the study of a defect in DD-RSH-CAM (on r²SCAN's structures) gives a vacant N site in ZnGa2SnN4 in Pmn2_1, orthorhombic a distance of the anion vacancy's deepest level from a band edge, by DD-RSH-CAM of 0.32 eV.